r²SCAN gives Y4AlN3 (P63/mmc) (remark: the crystal is unstable) an energy released on reaction with solid Cu of 1.1 eV per Cu atom.
r²SCAN predicts that N5ScTi4 (Immm, #71) has an energy released on reaction with solid Cu of 0.00 eV per Cu atom and a weight gain in the first step of copper uptake of 0.0 %.
r²SCAN predicts that Zr3NbC4 (Pm-3m) has an energy released on reaction with solid Cu of 0.00 eV per Cu atom and a weight gain in the first step of copper uptake of 0.0 %.
r²SCAN predicts that Ti4ZnN2 (R-3m) (remark: the crystal is unstable) has an energy released on reaction with solid Cu of 0.13 eV per Cu atom.